{"compound": "+2 charged peroxide defect (self-trapped holes) in amorphous indium gallium zinc oxide (In:Ga:Zn = 3:2:1)", "system": "on atoms within a few Å of an O site at the top of the valence band, originally bonded to Ga at 1.80 Å, Zn at 2.03 Å, In at 2.11 Å, Fermi level at the conduction band minimum, against the perfect film", "method": "r2SCAN meta-GGA", "remark": "a learned potential made the glass; not checked against measurements, and a related check on crystals missed; one site in one model; the holes would rather be in the valence band", "energy of formation for charge state +2 [eV]": 2.99}
{"compound": "amorphous form of InGaZnO4", "system": "O atom (bonded to 1 In, 2 Ga and 1 Zn; to 2 Ga and 1 Zn without the defect; 3.10 Å from the defect) at an O vacancy holding one H (charge -1; as H on metal; the missing O was bonded to 1 In and 2 Ga; nearest metals Ga at 1.5 Å, Zn at 1.6 Å, Zn at 2.3 Å, Ga at 2.5 Å and Ga at 3.0 Å)", "method": "HSE06 on r²SCAN geometries", "remark": "such values missed their lab check; a learned potential made the glass; metals trap two of the electrons, and in HSE06 such forms are almost never as stable as charge +1", "nuclear quadrupole coupling constant C_Q of ¹⁷O [MHz]": 3.43}
{"compound": "Ti-doped polar orthorhombic ZrO2 (Pca2₁) with Ti on 12.5% of cation sites", "system": "fully relaxed, single Zr28Ti4O64 SQS", "method": "r²SCAN+rVV10", "density [g cm⁻³]": 5.865, "ω_eff of the polar phonons [cm^-1]": 279}
{"compound": "alpha-Al2O3", "space_group": "R-3c", "system": "Li on Al's site, charge -2, atom: O with 3 Al at 1.79 to 1.87 Å and 1 Li at 1.92 Å, 1.9 Å from the defect", "method": "r2SCAN meta-GGA", "O Bader charge q (ground state) [e]": -1.65, "change in O Bader charge relative to the perfect crystal [e]": 0.02}
{"compound": "hydroxylated m-HfO2(-111) with terminal and bridging OH coverages of 2.3 and 2.3 nm⁻²", "system": "O atom (bonded to P, and to Hf of the surface) of intact adsorbed BuPO3H2, surface coverage 0.76 nm⁻²", "method": "PBEsol ΔSCF on r²SCAN+rVV10 geometries", "remark": "not checked against measurements; at best metastable, as a reacted form is lower", "core-level O 1s binding-energy shift (relative to O bonded to P in gaseous BuPO3H2) [eV]": -0.36}
{"compound": "wurtzite AlN with Zn on 8.33% of the cation sites and Si on 8.33% of the cation sites", "system": "(0001) film at 0% biaxial strain, one quasi-random Al40Zn4Si4N48 cell, lowest unconstrained path found for polarization reversal in 48 formula units", "method": "r²SCAN+rVV10", "remark": "not checked against measurements", "polarization switching barrier [meV per formula unit]": 90.7}
{"compound": "reaction Ru(EtCp)(dmpd)* → Ru(dmpd)* + (EtCp)* on Ru(0001) precovered with 5.0 H per nm²", "system": "1.59 nm² cell, dmpd: 2,4-dimethylpentadienyl", "method": "harmonic transition-state theory on optB88-vdW//rev-vdW-DF2", "remark": "the same calculation in rev-vdW-DF2 missed its lab check on clean surfaces' barriers; the search may have missed a lower arrangement of the layer; DFT didn't follow the whole path; the saddle is mainly another motion than the bond's breaking; may be too fast, as any rise to the separated fragments isn't counted", "log10 k_fwd (s⁻¹) at 200 °C": 2.2, "log10 k_fwd (s⁻¹) at 300 °C": 4.1, "log10 k_fwd (s⁻¹) at 400 °C": 5.5}
{"compound": "wurtzite AlN", "space_group": "P63mc", "system": "B on Al's site next to interstitial H, charge +1, Cs symmetry", "method": "PBEsol at r²SCAN's lattice", "hydrogen–nitrogen bond distance in the defect center [Å]": 1.026, "d(H···N) from the defect H to the closest acceptor it faces [Å]": 2.319, "mean B–N distance (defect B to 3 N neighbours) [Å]": 1.524}
{"compound": "H2S adsorbed on TiN(111), with a full layer of O in the places of the next N, and H on one O in three", "system": "coverage 1.08 per nm², intact", "method": "vdW-DF2", "remark": "not checked against measurements; an idealized termination", "energy of adsorption, negative when adsorption is favorable [eV]": -0.42}
{"compound": "gas-phase ion-pair formation e⁻ + BCl2(OSiMe3) → BCl(OSiMe3)⁺ + Cl⁻ + e⁻", "method": "B2GP-PLYP-D3(BJ)//ωB97X-D3(BJ)", "remark": "not checked against measurements", "thermochemical reaction threshold ΔE(0 K) [eV]": 7.43}
{"compound": "amorphous Ta2O5 with 4.7 OH/nm²", "system": "reaction C4H12NOSi* + H2 → C4H13NOSi + H* at a full inhibitor layer of bis(dimethylamino)dimethylsilane (bound by SiMe2(NMe2)2 + H* → SiC4H12N* + C2H7N; 3.1 per nm²), 1.27 nm² surface unit cell", "method": "optB88-vdW//r²SCAN+rVV10", "remark": "r2SCAN+rVV10 missed its lab check on layers' densities and losses; an unconfirmed saddle; one patch of a glass that a learned potential made; the slab has a lower form", "barrier height measured from the adsorbed state [eV]": 1.72, "transition-state level, with the zero of energy at the separated reactants [eV]": 1.67}
{"compound": "the reaction TaBr2* + H* → TaBr* + HBr* on N-terminated ε-TaN(10-11)", "method": "optB88-vdW//rev-vdW-DF2", "remark": "this method puts whole depositions too far uphill", "reaction energy at infinite separation of the adsorbed species [eV]": 2.36}
{"compound": "a-SiO2 with OH:Si = 1:6 (Si36O75H6 cell)", "system": "reaction Si-OH + HF → Si-F + H2O of one molecule with one Si-OH bond, at one 1.61 Å bond picked as typical, with the attacked Si bonded to 4 O, and the leaving O to 1 H and 1 Si at an angle of 127° to the bond, with the molecule beside it, before it reacts", "method": "r²SCAN+rVV10", "remark": "the glass is a bond-switching model", "distance between the attacked Si and the leaving O [Å]": 1.64, "distance between the attacked Si and the F of the molecule [Å]": 3.66, "internuclear distance r from the transferred H to the F of the attacking molecule [Å]": 0.96, "distance between the leaving O and the transferred H [Å]": 1.63}
{"compound": "vacuum-separated HfO2 (-111) slab containing 6 cation layers and constructed from the monoclinic structure (space group P21/c)", "system": "2×1 cell, bare, doped with 1 Si for Hf per 87 Å² cell, dopants in the outermost cation layer", "method": "r²SCAN on r²SCAN+rVV10 geometries", "remark": "not checked against measurements", "reaction energy for Si doping from alpha-cristobalite, expelling monoclinic-phase HfO2 [eV per Si]": 1.088, "doping-induced change in the vacuum level difference (dopant-side surface minus opposite surface) [eV]": 0.45}
{"compound": "rhodium (Rh)", "space_group": "Fm-3m", "system": "I_i defect, P_HI = P_H2 = 1 bar, solid solution only, compounds not considered", "method": "PBEsol on rescaled r²SCAN geometries", "remark": "not checked against measurements; the small cell strains the interstitial, raising its energy", "log10 of the equilibrium concentration of dissolved I in atoms per host atom at 100 °C": -123.3, "log10 of the equilibrium concentration of dissolved I in atoms per host atom at 400 °C": -70.6, "log10 of the equilibrium concentration of dissolved I in atoms per host atom at 800 °C": -46.0}
{"compound": "elementary step MoO2(acac)* → MoO2* + acac* over the Mo(110) slab", "system": "acac: acetylacetonate", "method": "rev-vdW-DF2", "remark": "this method puts whole depositions too far uphill", "reaction energy at infinite separation of the adsorbed species [eV]": -0.36}
{"compound": "GeH2(OH)2 → GeH(OH)2 + H (gas phase)", "method": "r²SCAN-D4//ωB97X-D3(BJ)", "remark": "not checked against measurements", "BDE at 0 K [eV]": 3.33}
{"compound": "Ce-doped polar orthorhombic HfO2 (Pca2₁) with Ce on 12.5% of cation sites", "system": "(001) layer strained biaxially by 0%, random alloy modelled by a single Hf28Ce4O64 SQS, no domain walls, long axis as 1 and polarization direction as 3, fluorite taken as the nonpolar reference", "method": "DFT (PBEsol)", "remark": "not checked against measurements", "clamped-film piezoelectric coefficient d33,f along the film normal [pm/V]": -3.90}
{"compound": "(-111) surface of β-ZrF4", "system": "reaction Zr* + 4 F* + Sn(acac)2(g) → Zr vacancy + ZrF3(acac)(g) + SnF(acac)(g) at a top Zr atom (originally bonded to 6 F), surface unit cell of 1.80 nm²", "method": "RPBE//r²SCAN+rVV10", "remark": "r2SCAN+rVV10 missed its lab check on which materials etch", "energy change of the overall reaction per etched atom [eV]": 0.06}
{"compound": "amorphous Al2O3 capacitor with Mo(110) electrodes and 6.2 excess O atoms per nm²", "system": "Al atom (bonded to 6 O at 1.88 to 2.02 Å; 3.0 Å into the amorphous Al2O3 from the electrode's outer plane) in a stack", "method": "r²SCAN ΔSCF", "remark": "atoms' shifts narrowly missed their lab check; one small model of the interface; the stack has a lower, rebuilt form; the shift's zero is unsure by a few tenths of an eV; the frozen core made Al's shifts 12% off in test molecules", "Al 2p CLS vs. mean BE in a-Al2O3 at 3–5.5 Å from the metal [eV]": -0.12}
{"compound": "amorphous In-Zn-O with In:Zn = 2:1", "system": "Zn atom (bonded to 4 O at 1.95 to 2.05 Å) (the lower in coupling of 2 such), defect-free quenched configuration #1", "method": "LAK on r²SCAN geometries", "remark": "such values missed their lab check; a learned potential made the glass", "C_Q(⁶⁷Zn) [MHz]": 17.3}
{"compound": "the gas-phase ion-pair formation e⁻ + AlCl2(NMe3) → AlCl(NMe3)⁺ + Cl⁻ + e⁻", "method": "ωB97M-V//ωB97X-D3(BJ)", "remark": "not checked against measurements", "thermochemical reaction threshold ΔE(0 K) [eV]": 6.99}
{"compound": "bare monoclinic WO3(001)", "system": "ordered monolayer of the alcohol C8H18O (R-OH → RO* + H*, R = octyl, H* on a surface anion), 3.69 molecules per nm², 2 per cell", "method": "optB88-vdW on rev-vdW-DF2 geometries", "remark": "not checked against measurements; protons moved, so the layer isn't quite the equation's product", "ΔE_rxn per molecule (vs uncoated surface + gas, negative if favourable) [eV]": -2.14}
{"compound": "surface reaction Al(N(CH3)2)(CH3)(ads) → Al(N(CH3)2)(ads) + CH3(ads) on the Al termination of Al3Ti(110)", "method": "RPBE//rev-vdW-DF2", "activation energy (Ea) relative to the adsorbed reactant state [eV]": 1.22}
{"compound": "electron-impact cracking of MnO(OH)2 gas to MnO(OH)⁺ + OH + 2e⁻", "method": "B2GP-PLYP-D3(BJ)//ωB97X-D3(BJ)", "remark": "not checked against measurements; spin-contaminated", "thermochemical reaction threshold ΔE(0 K) [eV]": 12.32}
{"compound": "gas-phase reaction Al(C2H5)3 → Al(C2H5)2(CH2) + CH3", "method": "a collision-limit estimate on ωB97M(2)//PBE0-D3(BJ) with Lindemann falloff", "remark": "not checked against measurements", "lg(k_upper / s⁻¹) at 300 °C, 100 Pa of N2": -12.5}
{"compound": "bixbyite In2O3", "space_group": "Ia-3", "system": "F on O's site next to Mg on In's site, in its lowest form at each charge", "method": "HSE06 hybrid DFT", "remark": "not checked against measurements", "defect relaxation volume for q = 0 [Å³]": -3.2, "(dE_f/dε_∥)_min over orientations, (001) biaxial strain, tension positive, q = 0 [meV/%]": 30, "largest (most positive or least negative) strain derivative of the formation energy among defect orientations, (001) biaxial tension, q = 0 [meV/%]": 39, "minimum ∂E_form/∂ε over orientations, uniaxial tension along [110] with lateral relaxation, charge state 0 [meV/%]": 4, "strain derivative of the defect formation energy for uniaxial stress along [110] (tensile strain positive), charge state 0, maximum over defect orientations [meV/%]": 22}
{"compound": "Si(111), with one F on each top Si atom", "system": "recoil ejection of F from the surface, kick along the outward normal to the F atom, which has 1 F-Si bond to the surface and is outermost, 1.15 nm² cell at 0 K, one trajectory after a recoil of 6.78 eV", "method": "r²SCAN molecular dynamics", "outward z-displacement of F at time 6.83 fs [Å]": 0.53, "outward z-displacement of F at time 15.27 fs [Å]": 1.06, "outward z-displacement of F at time 24.36 fs [Å]": 1.50, "outward z-displacement of F at time 38.66 fs [Å]": 2.03, "outward z-displacement of F at time 57.01 fs [Å]": 2.56}
{"compound": "gas-phase reaction MoCp2 + HOSiH2OSiH2OH → MoH(OSiH2OSiH2OH)Cp2", "system": "second reactant: a molecular model of a pair of neighbouring silanols; surface modeled: silica", "method": "r²SCAN-D4//ωB97X-D3(BJ)", "remark": "not checked against measurements; a proton relay through the neighboring OH wasn't searched, and can be far lower", "Δ‡H at 298 K (triplet PES, referenced to separated reactants) [kJ mol⁻¹]": 40.0}
{"compound": "H⁻ + Ir(CO)3⁺ ion-pair channel of gas-phase IrH(CO)3 under electron impact", "method": "ωB97M-V//ωB97X-D3(BJ)", "remark": "not checked against measurements", "thermochemical reaction threshold ΔE(0 K) [eV]": 10.18}
{"compound": "gas-phase reaction InMe2(OH) → InMe2 + OH", "method": "r²SCAN-D4//PBE0-D3(BJ)", "remark": "not checked against measurements", "DH_298 (bond dissociation enthalpy) [kJ mol⁻¹]": 377.4}
{"compound": "rutile TiO2 with 2 Al for Ti and 1 O vacancy in 16 formula units", "system": "lowest arrangement found, (110) film strained 50% of the way to the lattice of SnO2, space group Cm, the ideal rutile cell's axes a ≤ b", "method": "r²SCAN+rVV10", "remark": "not checked against measurements; the rutile cell can't hold a distortion that may lower it; for one orientation of the dopants", "unit cell parameter a [Å]": 4.566, "b-axis lattice constant [Å]": 4.566, "c-axis lattice constant [Å]": 3.071, "Vf.u. [Å³]": 32.00, "largest absolute difference between a cell angle and 90° [degrees]": 1.2}